Calculated properties

r2SCAN+rVV10 run on one Fe atom on a suspended graphene membrane with two adjacent carbon atoms missing (remark: not checked against measurements; may not be converged; leaving the opening costs more) finished: barrier to cross the sheet from its landing position = 0.17 eV
rev-vdW-DF2 on r2SCAN+rVV10 geometries run on single Ir atom on freestanding pristine monolayer WS₂ in the 1H phase (remark: not checked against measurements) finished: barrier to cross the sheet from its landing position = 3.78 eV